DFT results

MACE-MPA-0 (machine-learned potential) gives InSnI3 (#148) (remark: without LO-TO splitting) a highest optical phonon frequency at Γ of 115 1/cm.

r2SCAN predicts that a (100)-oriented Sc2ZrIn surface (#139) (13.1 Å thick film) has a surface energy per unit area of 1.45 J/m2.